a learned potential, on slabs that it relaxed and DFT didn't predicts that OPSmZn in P4/nmm, No. 129 has a mean surface energy of the equilibrium shape, from slabs that a learned potential relaxed and DFT didn't of 0.93 J/m², a share of the equilibrium shape on its main form of face, from slabs that a learned potential relaxed and DFT didn't of 99 %, a flatness of the equilibrium shape, from slabs that a learned potential relaxed and DFT didn't of 1.27, an elongation of the equilibrium shape, from slabs that a learned potential relaxed and DFT didn't of 1 and a sphericity of the equilibrium shape, from slabs that a learned potential relaxed and DFT didn't of 0.84.
a learned potential, on slabs that it relaxed and DFT didn't predicts that Ti2Cd3 in P-3m1 (face: (0 0 1)) has a mean surface energy of the equilibrium shape, from slabs that a learned potential relaxed and DFT didn't of 1.09 J/m², a share of the equilibrium shape on its main form of face, from slabs that a learned potential relaxed and DFT didn't of 34 %, a flatness of the equilibrium shape, from slabs that a learned potential relaxed and DFT didn't of 1.28, an elongation of the equilibrium shape, from slabs that a learned potential relaxed and DFT didn't of 1, a sphericity of the equilibrium shape, from slabs that a learned potential relaxed and DFT didn't of 0.91 and a share of the equilibrium shape on {001}, from slabs that a learned potential relaxed and DFT didn't of 34 %.
a learned potential, on slabs that it relaxed and DFT didn't gives GdPPt in P-6m2, No. 187 (face: (0 0 1)) a mean surface energy of the equilibrium shape, from slabs that a learned potential relaxed and DFT didn't of 1.54 J/m², a share of the equilibrium shape on its main form of face, from slabs that a learned potential relaxed and DFT didn't of 70 %, a flatness of the equilibrium shape, from slabs that a learned potential relaxed and DFT didn't of 1.11, an elongation of the equilibrium shape, from slabs that a learned potential relaxed and DFT didn't of 1, a sphericity of the equilibrium shape, from slabs that a learned potential relaxed and DFT didn't of 0.93 and a share of the equilibrium shape on {001}, from slabs that a learned potential relaxed and DFT didn't of 1 %.
a learned potential, on slabs that it relaxed and DFT didn't predicts that SbScTi2 in Cmcm, No. 63 has a mean surface energy of the equilibrium shape, from slabs that a learned potential relaxed and DFT didn't of 1.60 J/m², a share of the equilibrium shape on its main form of face, from slabs that a learned potential relaxed and DFT didn't of 38 %, a flatness of the equilibrium shape, from slabs that a learned potential relaxed and DFT didn't of 1.31, an elongation of the equilibrium shape, from slabs that a learned potential relaxed and DFT didn't of 1.01 and a sphericity of the equilibrium shape, from slabs that a learned potential relaxed and DFT didn't of 0.93.
a learned potential, on slabs that it relaxed and DFT didn't predicts that Pr2Ni2I in P63/mmc has a mean surface energy of the equilibrium shape, from slabs that a learned potential relaxed and DFT didn't of 0.84 J/m², a share of the equilibrium shape on its main form of face, from slabs that a learned potential relaxed and DFT didn't of 45 %, a flatness of the equilibrium shape, from slabs that a learned potential relaxed and DFT didn't of 1.94, an elongation of the equilibrium shape, from slabs that a learned potential relaxed and DFT didn't of 1 and a sphericity of the equilibrium shape, from slabs that a learned potential relaxed and DFT didn't of 0.87.
a learned potential, on slabs that it relaxed and DFT didn't gives As2Na2Zr in P-3m1, No. 164 (face: (0 0 1)) a mean surface energy of the equilibrium shape, from slabs that a learned potential relaxed and DFT didn't of 0.33 J/m², a share of the equilibrium shape on its main form of face, from slabs that a learned potential relaxed and DFT didn't of 49 %, a flatness of the equilibrium shape, from slabs that a learned potential relaxed and DFT didn't of 2.1, an elongation of the equilibrium shape, from slabs that a learned potential relaxed and DFT didn't of 1, a sphericity of the equilibrium shape, from slabs that a learned potential relaxed and DFT didn't of 0.79 and a share of the equilibrium shape on {001}, from slabs that a learned potential relaxed and DFT didn't of 49 %.